First-principles data

Q: What does r2SCAN+rVV10 give for an O atom (bonded to C and Ti, and to Ir of the surface; one of 3 alike) of intact adsorbed Ti(OMe)4 on adsorbate-free Ir(111) (coverage 0.98 per nm²)?
A: The d_O-C is 1.42 Å, the d_O-Ti is 2.03 Å, the adsorbate–surface O–Ir bond length is 2.09 Å and the height h above the top non-H atom of the adsorbate-free slab is 2.1 Å.

Q: What does DD-PBE0 on HSE06 geometries give for an O–O defect pair (O_i–O_i) in cubic Y2O3 (No. 206) (charge -1, spin 1/2, about C1 symmetry, nucleus: Y with 7 O at 2.22 to 2.47 Å, 2.31 Å from the atom with the most spin) (remark: this charge is never the stable one; the isotropic part lacks core polarization)?
A: The ⁸⁹Y Fermi contact coupling a_iso is -7.94 MHz and the Y-89 axial HFCC b (A∥ = a_iso + 2b) is -2.44 MHz.

Task: estimate the r2SCAN+rVV10 result for a shorted Pt(111)/w-Al0.67Sc0.33N(0001)/Pd(111) stack, listed bottom/film/top (8 cation planes thick, ordered alloy with zigzag chains of the rarer cation, fcc Pt and fcc Pd strained to fit the film, abrupt single-domain model) (remark: not checked against measurements).
Answer: lower principal strain of the bottom electrode to fit the film (positive if tensile) 1.3 %, higher principal strain of the bottom electrode to fit the film (positive if tensile) 1.8 %, lower principal strain of the top electrode to fit the film (positive if tensile) 2.2 % and higher principal strain of the top electrode to fit the film (positive if tensile) 2.7 %

Task: estimate the DFT-r2SCAN result for S at the coincidence interface of Ru(0001) with N-terminated TiN(111) (one solute atom per 1.01 nm², matched at 16:13 surface cells, rotated by 13.9°, TiN strained by 0.3% and 0.3%) (remark: this method missed its lab check; an idealized interface, with no sites tried inside the TiN).
Answer: free-surface minus interface segregation energy per solute atom (Rice-Wang, negative = embrittling), with the solute on the Ru fracture surface -2.86 eV and ΔW_sep (solute on the Ru fracture surface) -0.45 J m-2

Task: estimate the rev-vdW-DF2 result for the band of the antisymmetric deformation of CH3 bonded to N (mixed with the umbrella of CH3 bonded to N; the higher in wavenumber of 2 such; 2 modes per cell) at the reacting site after the step SiMe3(NMe2) → SiMe3* + NMe2* on clean (-111) facet of m-ZrO2 (1.3 nm² cell) (remark: not checked against measurements; the product may have lower forms).
Answer: IR intensity per cell with the field normal to the surface 5.3 km/mol

Q: What does harmonic transition-state theory on optB88-vdW//rev-vdW-DF2 give for the reaction Ru(CH2CHCHCH2)(PhEt)* → Ru(PhEt)* + CH2CHCHCH2* on Ru(0001) precovered with 7.5 CO per nm² (1.59 nm² cell, PhEt: ethylbenzene) (remark: the same calculation in rev-vdW-DF2 missed its lab check on clean surfaces' barriers; an adsorbate's ring lies on the surface, and has nearly left its metal; an adsorbed state may be short-lived; a lower path may have been missed; only an estimate, as no saddle converged; may be too fast, as any rise to the separated fragments isn't counted)?
A: The log10 kf(200 °C) in s⁻¹ is 1.5, the log10 kf(300 °C) in s⁻¹ is 4.3 and the log10 kf(400 °C) in s⁻¹ is 6.3.

Task: estimate the harmonic transition-state theory on RPBE//rev-vdW-DF2 result for HCOOH* dissociation to CHOH* + O* on (CH3)3CN/Mo(110) with 1.7 (CH3)3CN species/nm² (1.75 nm² cell).
Answer: log10 kf(200 °C) in s⁻¹ 9.0, log10 kf(300 °C) in s⁻¹ 9.8, log10 kf(400 °C) in s⁻¹ 10.3 and log10 of the reverse rate constant in s⁻¹ at 300 °C, per site at unit coverages -2.1

Q: What does DD-PBE0 on HSE06 geometries give for a Ga–Ga defect pair (Ga_As–Ga_As) in GaAs (charge +1, spin 1/2, about Cs symmetry, nucleus: Ga with 3 As at 2.45 to 2.54 Å and 1 Ga at 2.56 Å, 5.14 Å from the atom with the most spin) (remark: the ground state is unsure)?
A: The net spin within the atom's Voronoi cell is -0.007 electrons.

Q: What does r2SCAN on r2SCAN+rVV10 geometries give for a C atom (bonded to 3 H and O; one of 5 alike) of intact adsorbed Ta(OMe)5 on α-cristobalite SiO2(101) slab with single (Q3) silanols at a coverage of 4.9 nm⁻² (coverage 0.61 per nm²)?
A: The Bader atomic charge q(C) in the electronic ground state is 0.53 e, the q_Bader(C) with the core hole (hole charge included) is -0.54 e, the core-hole-induced increase in the adsorbate's Bader electron count (overestimates CT) is 0.06 and the peak-to-peak variation of the initial-state carbon 1s shift among like atoms is 0.41 eV.

Task: estimate the TASK result for interstitial O near the a-Al2O3/a-InGaZn4O7 interface (0.1 Å into the amorphous Al2O3 from interface 1, bonded to 2 O at charge +2, bonded to 2 Al + 3 Zn at charge -2) (remark: one site in one model; one charge is only metastable; the glass itself may hold the carrier; the defect moves or rebonds away from this site; not converged with the cell's size; the same calculation in HSE06 missed its lab check).
Answer: Et − Ev (0/-1), a-InGaZn4O7 -0.15 eV

Q: What does DFT-r2SCAN give for a periodically ordered alloy containing 1 C_Al per 8 Al lattice sites in AlN (No. 186) (wurtzite structure, neutral Al7CN8 cell of symmetry Cm, in tension along [0001], other stresses relaxed) (remark: the cell distorts with no load, and only one orientation of that was followed)?
A: The Al-N bond length (most elongated bond of this type) under a tensile strain of 12.5% is 2.400 Å, the Al-N bond length (most elongated bond of this type) under a tensile strain of 12.8% is 2.434 Å, the Al-N bond length (most elongated bond of this type) under a tensile strain of 13.1% is 2.464 Å, the Al-N bond length (most elongated bond of this type) under a tensile strain of 13.4% is 2.501 Å and the Al-N bond length (most elongated bond of this type) under a tensile strain of 13.8% is 2.564 Å.

Q: What does r2SCAN+rVV10//rev-vdW-DF2 give for the reaction CHCC(O)CHCHCC* → CHCCCHCHCC* + O* on Rh(100) (remark: the same calculation in rev-vdW-DF2 missed its lab check)?
A: The activation energy (Ea) relative to the adsorbed reactant state is 1.29 eV.

Q: What does PBEsol + non-self-consistent spin-orbit coupling on rescaled r2SCAN geometries give for a free-standing 1.17 nm thick (101) film of Ta2Si (I4/mcm) (18 atomic layers, both faces Ta-terminated and cut 0.34 Å above the next Si layer)?
A: The DOS at EF is 0.672 states/(eV atom).

Q: What does PBEsol with a finer k-mesh on r2SCAN+rVV10 geometries give for a polar orthorhombic ZrO2(111) thin film (space group Pca2_1) with gold (111) top and bottom electrodes shorted together (6 cation planes thick, fcc Au strained to fit the film, abrupt single-domain model, polarization counted from cubic fluorite) (remark: the same calculation in r2SCAN+rVV10 missed its lab check; the electrode is strained by up to 6.8%; an electrode reconstructed; includes any change in the interface's bonding)?
A: The change in electron Schottky barrier height on polarization reversal (P away from minus toward the electrode) is 0.29 eV.

Q: What does DFT-r2SCAN give for a Ti–Mg defect pair (Ti_Si–Mg_Si) in beta-Si3N4 (net spin 0 μB at charge 0 and 1 μB at charge -1, in a metastable form at charge -1) (remark: the spin is unsure; one vibration describes it poorly; the carrier changes its orbital on the way; from an extrapolated curve; such barriers missed their lab check, and real ones can be far lower)?
A: The Marcus barrier height for hole trapping at the defect with charge -1 is 0.84 eV.

Q: What does DFT-HSE06 give for Ba at the Y position (Ba_Y) in rhombohedral YOF (with the pure elements as reservoirs) (remark: a hybrid suits this metal reservoir poorly; not checked against measurements)?
A: The formation energy ΔEf with the Fermi level at the center of the bandgap is 3.63 eV, the most stable charge state with the Fermi level at midgap is -1 e, the defect formation energy ΔHD,q (q = +3, EF = EV) is 3.07 eV, the defect formation energy ΔHD,q (q = +2, EF = EV) is 3.39 eV, the defect formation energy ΔHD,q (q = +1, EF = EV) is 4.09 eV and the defect formation energy ΔHD,q (q = -1, EF = EV) is 6.95 eV.

Q: What does RPBE//rev-vdW-DF2 give for RhF4 on Al/Rh-terminated RhAl(110) with 7.9 preadsorbed C atoms/nm² (1.01 nm² cell) (remark: the same calculation in rev-vdW-DF2 missed its lab check on clean surfaces; the surface itself rearranges; the layer rearranges into a lower form than its reference; the layer has a lower arrangement that the search missed; may include a further rebuilding of the surface; the layer is metastable)?
A: The adsorption energy (negative values indicate binding) is -7.56 eV and the weakening of adsorption relative to the clean surface (positive if weaker) is -2.37 eV.

Q: What does r2SCAN+rVV10 give for single Cl2 molecule + free-standing monolayer h-BN with an 16-atom, four-ring pyrene-shaped pore and 10 rim atoms each terminated by one H (the relaxed defect's two sides differ, and one is called the upper, dissociated) (remark: bonds of the sheet break open; the molecule pulls one of the sheet's atoms from its place; HCl comes free of the sheet; one such state, which may not be the lowest)?
A: The Bader charge of the molecule's atoms together is -1.03 e, the smallest separation between chlorine in the molecule and boron in the sheet is 1.80 Å, the smallest separation between chlorine in the molecule and hydrogen in the sheet is 1.28 Å and the total magnetization is 0.00 μ_B.

Task: estimate the DD-r2SCAN result for Ni at the Mg position (Ni_Mg) in MgO (net spin 1 μB at charge +1 and 2 μB at charge 0) (remark: such values missed their lab check).
Answer: lattice relaxation energy in charge state +1, starting from the relaxed structure of charge state 0 1.28 eV, Huang-Rhys parameter for charge state +1, from the relaxed geometry of charge state 0 19, accepting-mode phonon energy ħΩ for charge state +1, along the +1/0 configuration coordinate 59 meV, lattice relaxation energy in charge state 0, starting from the relaxed structure of charge state +1 1.66 eV, Huang-Rhys parameter for charge state 0, from the relaxed geometry of charge state +1 24 and accepting-mode phonon energy ħΩ for charge state 0, along the +1/0 configuration coordinate 63 meV

Task: estimate the r2SCAN ΔSCF result for a Zr–Ti defect pair (Zr_Hf–Ti_Hf) in monoclinic HfO2 (charge 0, atom: Ti with 7 O at 1.89 to 2.31 Å, part of the defect) (remark: such values missed their lab check, which had only other elements).
Answer: Ti 2p XPS chemical shift vs. Ti on the Hf site (q = 0) 0.00 eV, Ti 2p initial-state CLS vs. Ti_Hf (q = 0) 0.00 eV and final-state component of the Ti 2p CLS (vs. Ti_Hf with q = 0) 0.00 eV

Q: What does HSE06 ΔSCF on r2SCAN geometries give for an O atom (neighbours Ga at 1.91 Å (which has 3 O), Zn at 1.94 Å (4 O), Zn at 2.00 Å (4 O), Zn at 2.00 Å (3 O); 2.5 Å from the defect) at an O vacancy holding one H (charge +1; as H on metal; the missing O was bonded to 1 Ga and 3 Zn; nearest metals Ga at 1.7 Å, Zn at 2.2 Å, Zn at 2.3 Å, Zn at 2.6 Å and Zn at 3.4 Å) in amorphous Ga-Zn mixed oxide with a molar Ga-to-Zn ratio of 1:2 (remark: not checked against measurements; a learned potential made the glass; without the cell's charged background, about 0.2 eV higher per unit of positive charge)?
A: The O 1s binding energy relative to the average for oxygen in the defect-free film is 0.25 eV.

Q: What does HSE06 on r2SCAN geometries give for a Ga atom (bonded to 5 O; 3.61 Å from the defect) at interstitial H (charge +1; as a hydroxyl; nearest metals Ga at 2.4 Å, Zn at 2.5 Å, Ga at 3.1 Å, Ga at 3.2 Å and Ga at 3.3 Å) in amorphous In-Ga-Zn oxide (In:Ga:Zn = 1:4:1) (remark: such values missed their lab check; a learned potential made the glass; includes a lasting rearrangement of the glass)?
A: The ⁷¹Ga quadrupole coupling C_Q (eQV_zz/h) is 7.5 MHz.

Task: estimate the r2SCAN with a full core hole result for an O atom (neighbours Zn at 2.04 Å (which has 4 O), In at 2.11 Å (5 O), In at 2.19 Å (5 O), In at 2.33 Å (6 O)) in amorphous In-Zn mixed oxide with a molar In-to-Zn ratio of 1:2 (defect-free, quenched sample 2, 1 eV broadening, energy scale calibrated to ZnO's measured peak) (remark: not checked against measurements; a learned potential made the glass).
Answer: O K-edge absorption cross section at the 1st of 2 peaks 1.01 Mb and peak absorption cross section at the oxygen K edge (2nd peak out of 2) 0.74 Mb

Task: estimate the ωB97X-D3(BJ) result for the product complex of the gas-phase protolysis AlHCl2 + H2 → AlH2Cl + HCl (singlet).
Answer: H–Cl distance (bond formed in the reaction) 1.29 Å and H–Cl Mayer BO (bond made in the reaction) 0.93